{"compound": "gaseous WO2(OtBu)2", "system": "name: bis(tert-butoxo)dioxotungsten", "method": "ωB97X-D3(BJ)", "shortest center-to-ligand W-O distance [Å]": 1.709, "longest centre–ligand distance r_max(W–O) [Å]": 1.865, "smallest angle between two W–O bonds at the same W atom [deg]": 108, "maximum bond angle θ(O-W-O) [deg]": 110}